optB88-vdW//rev-vdW-DF2 predicts that MoF5* + Al* → MoF4* + AlF* over Mo(110) at an Al precoverage of 14.3 per nm² (1.12 nm² cell) (remark: the same calculation in rev-vdW-DF2 missed its lab check on clean surfaces' barriers; the clean surface's value is doubtful) has a TS energy shift, covered minus clean surface, gas-referenced of 0.96 eV.